Formula; Space group; System; Method; Remark; Common logarithm of the diffusion constant in m² s⁻¹ at 100 °C; Common logarithm of the diffusion constant in m² s⁻¹ at 400 °C; Common logarithm of the diffusion constant in m² s⁻¹ at 800 °C; Diffusion activation energy Q (from the slope of the Arrhenius plot at 400 °C) [eV]; log10 D0 (D0 in m²/s, T = 400 °C)
MoN; Pnma; migration of the O interstitial, parallel to [010], the direction of highest diffusivity, at equilibrium O replaces one N and pushes it off its site; r2SCAN+rVV10 + harmonic transition-state theory on rescaled r2SCAN geometries and vibrations; "not checked against measurements; the lowest interstitial has a host atom off its site, which may take a high barrier to reach; in the undisturbed crystal it would dissolve less, bind to vacancies much more strongly and perhaps move faster; the small cell strains the saddle, raising its energy; one saddle of the network is mostly a move of host atoms, with an assumed prefactor; one hop wasn't confirmed by a DFT saddle, so a barrier may be higher; a lower path may have been missed; most of the impurity would be trapped at vacancies, so a measured diffusivity would be lower; reaching this path from the most stable site may cost more"; -42.7; -26.9; -19.5; 2.64; -7.1
VSi2; P6222; migration of the P interstitial, migration through the Si site with P kicking out its occupant, in the [001] direction of maximum diffusivity; r2SCAN + harmonic transition-state theory; "not checked against measurements; one saddle of the network is mostly a move of host atoms, with an assumed prefactor; a lower path may have been missed; most of the impurity would be trapped at vacancies, so a measured diffusivity would be lower"; -25.7; -16.8; -12.8; 1.46; -5.9